Ba2Bi2O5 (P2_1/c), missing bismuth atom by r2SCAN with HSE06 band edges => unpaired-spin count for q = -3 0.00
Zr(AsO4)F (010) surface (C2/m), O-terminated, with ZrAsO2F beneath, from the bulk band edges by HSE06 => electron affinity χ 3.59 eV
C7H10Al3FNO12P3 (P-1), missing phosphorus atom, 2i site at (0.35, 0.83, 0.86), in equilibrium with the host's decomposition products by r2SCAN+rVV10 with HSE06 band edges => E_form at the VBM (q = +2) 8.27 eV, E_form at the VBM (q = +1) 9.10 eV, E_form at the VBM (q = 0) 11.66 eV, E_form at the VBM (q = -1) 15.23 eV
zinc-blende cadmium(II) telluride, phosphorus-on-tellurium substitution, in the growth limit that most favours this defect by r2SCAN+rVV10 with HSE06 band edges => E_form at the VBM (q = +1) 1.48 eV, E_form at the VBM (q = 0) 1.23 eV, E_form at the VBM (q = -1) 1.30 eV
4H-carborundum (P6_3mc), pair made of a gallium-on-silicon substitution and a nitrogen-on-carbon substitution by HSE06 => binding energy E_b for Fermi energy at the valence band edge (isolated defects minus complex) 0.73 eV, binding energy E_b for Fermi energy at mid-gap (isolated defects minus complex) 0.96 eV, binding energy E_b for Fermi energy at the conduction band edge (isolated defects minus complex) 0.96 eV, binding energy E_b for neutral defects (isolated defects minus complex) 3.87 eV
CrB-type LaGa (110) surface (Cmcm), La-terminated, with Ga beneath by r2SCAN => workfunction 2.21 eV
CrTa2S6 (C2/m) by r2SCAN+rVV10 => size of the spin moment per chromium atom with spin-orbit interaction included 2.55 Bohr magnetons, total spin magnetic moment with spin-orbit coupling 2.63 μB per formula unit
Ca4AsPO (I4mm), neodymium-on-calcium substitution, site 2a: 0 0 0.35 by r2SCAN with HSE06 band edges (remark: 4f levels left out) => (+/0) level relative to the valence band maximum 1.95 eV, (+/0) level's depth below the conduction band minimum 0.08 eV
AgBiF4 (001) surface (P4/mmm), terminated by a half-occupied layer of Ag, with 2 F beneath by r2SCAN => scalar surface stress ½ Tr f (positive if tensile) -0.4 N/m
IGZO (R3m), gold interstitial by HSE06 (remark: further charges may be stable) => (3+/+) level relative to the valence band maximum 0.83 eV, (3+/+) level's depth below the conduction band minimum 2.20 eV, (+/0) level relative to the valence band maximum 3.00 eV, (+/0) level's depth below the conduction band minimum 0.03 eV
β-tantalum heminitride (10-10) surface, Ta2N-terminated, with Ta2N beneath by r2SCAN => workfunction 3.84 eV
α-Al2O3 (R-3c), Ca on Al's site next to Zn on Al's site by HSE06 (remark: the host may rearrange around Ca_Al–Zn_Al(+2)) => binding energy E_b for Fermi energy at the valence band edge (isolated defects minus complex) 0.47 eV
SnS2 (R-3m), interstitial Sn by HSE06 => (4+/2+) level relative to the valence band maximum 1.48 eV, (4+/2+) level's depth below the conduction band minimum 0.78 eV
MoSi2O6 (11-1) surface (C2/c), O-terminated, with Si beneath, from the bulk band edges by HSE06 => electron affinity χ 5.72 eV
zinc-blende ZnSe, helium hopping between interstitial positions, charge state 0 by RPA+ on HSE06's orbitals (remark: this method missed its lab check) => activation energy for 3D migration 0.65 eV
AgTa2F12 (101) surface (P-1), terminated by 2 F, with F beneath by r2SCAN+rVV10 => scalar surface stress ½ Tr f (positive if tensile) 0.2 N/m